[r²SCAN] PbBi₂ZrO₆ (R3, No. 146): volume = 15.8 Å³/atom